{"compound": "amorphous SiO2 surface with an OH density of 4.1 nm⁻²", "system": "TiCl4 adsorbed on a full inhibitor layer of bis(dimethylamino)dimethylsilane (bound by SiMe2(NMe2)2 + H* → SiC4H12N* + C2H7N; 2.1 per nm²), surface cell area 1.45 nm², p = 10 Pa", "method": "transition-state theory on optB88-vdW//r²SCAN+rVV10", "remark": "not checked against measurements; one patch of a glass that a learned potential made; the slab has a lower form; with estimated vibrations", "base-10 logarithm of the equilibrium fractional coverage of the intact adsorbate at 250 °C, without reactions": -7.3}